Simulation summary

Within DFT (r2SCAN), LaNi$_3$ on InP (001) is found to have an interfacial energy γ of -1.45 J/m^2. Ir on ZnTe (110) was studied in DFT (r2SCAN), where its interfacial energy γ equals 1.45 J/m^2. GdSi on Si (001), with Pd segregated at the interface was studied in DFT (r2SCAN), where its interfacial energy γ equals 0.56 J/m^2. ReO$_3$ on Si (110) was studied in DFT (r2SCAN), where its interfacial energy γ equals -3.99 J/m^2. Rh$_2$Sn on GaN (000$\bar{1}$) was studied in DFT (r2SCAN), where its interfacial energy γ equals 1.78 J/m^2. Within DFT (r2SCAN), ScPt on AlN(10-10) is found to have an interfacial energy γ of 1.33 J/m^2. Within DFT (r2SCAN), Mo2N on 3C-SiC(001) is found to have an interfacial energy γ of 1.06 J/m^2. Y$_2$C on β-Ga$_2$O$_3$ (100) was studied in DFT (r2SCAN), where its interfacial energy γ equals -5.72 J/m^2. Ti$_3$Ga on ZnO (0001) was studied in DFT (r2SCAN), where its interfacial energy γ equals -4.80 J/m^2. Hf5Ge3 on InGaP2(001) was studied in DFT (r2SCAN), where its interfacial energy γ equals -0.02 J/m^2. Within DFT (r2SCAN), Mo$_2$N on AlGaAs$_2$ (001) is found to have an interfacial energy γ of 1.02 J/m^2. Within DFT (r2SCAN), VRh on ZnTe (001) is found to have an interfacial energy γ of 0.94 J/m^2. Within DFT (r2SCAN), Zn on AlN (000$\bar{1}$) is found to have an interfacial energy γ of 1.67 J/m^2. Within DFT (r2SCAN), RhO$_2$ on ZnS (001) is found to have an interfacial energy γ of -0.05 J/m^2. Within DFT (r2SCAN), MgEr on InGaP$_2$ (001) is found to have an interfacial energy γ of -2.00 J/m^2. Within DFT (r2SCAN), Pd$_5$B$_2$ on 6H-SiC (0001) is found to have an interfacial energy γ of 1.25 J/m^2. Within DFT (r2SCAN), Hf$_5$Si$_3$ on Si (110), with Sn segregated at the interface is found to have an interfacial energy γ of 1.03 J/m^2. Within DFT (r2SCAN), Ti$_3$Ga on GaN (0001) is found to have an interfacial energy γ of -2.95 J/m^2. NbRh on SiGe (001) was studied in DFT (r2SCAN), where its interfacial energy γ equals 0.02 J/m^2. ScSi on ZnSe (001) was studied in DFT (r2SCAN), where its interfacial energy γ equals -0.48 J/m^2. Hf$_2$Cu on Si (001) was studied in DFT (r2SCAN), where its interfacial energy γ equals -0.11 J/m^2. Within DFT (r2SCAN), ZrAg on c-BN(001) is found to have an interfacial energy γ of 2.03 J/m^2. Pt on H-terminated diamond(111) was studied in DFT (r2SCAN), where its interfacial energy γ equals 0.71 J/m^2. PdTe on GaN (000$\bar{1}$) was studied in DFT (r2SCAN), where its interfacial energy γ equals 1.48 J/m^2. Within DFT (r2SCAN), ReSi on AlGaN$_2$ (0001) is found to have an interfacial energy γ of 1.41 J/m^2. IrSi on Si (001) was studied in DFT (r2SCAN), where its interfacial energy γ equals 1.26 J/m^2. Mo2C on InGaP2(110) was studied in DFT (r2SCAN), where its interfacial energy γ equals 1.45 J/m^2. Within DFT (r2SCAN), RhTe$_2$ on ZnO (0001) is found to have an interfacial energy γ of 1.12 J/m^2. TaRh$_3$ on Ge (001) was studied in DFT (r2SCAN), where its interfacial energy γ equals 0.54 J/m^2. Lu on O-terminated diamond (111) was studied in DFT (r2SCAN), where its interfacial energy γ equals -7.60 J/m^2. ScIn$_3$ on GaN (0001) was studied in DFT (r2SCAN), where its interfacial energy γ equals 0.74 J/m^2. Within DFT (r2SCAN), TiPdGe on SiGe (001) is found to have an interfacial energy γ of 0.87 J/m^2.